Simulation summary

With r²SCAN, we obtain for AgBaGaGe2 [I-4m2] an average DOS within approximately ±0.2 eV of the Fermi level of 0.251 states/eV per atom.
Calculations on a (110) slab of Ga3RhSc4 [P4/mmm] (7.0 Å thick film) with HSE yield a work function Φ of 3.96 eV.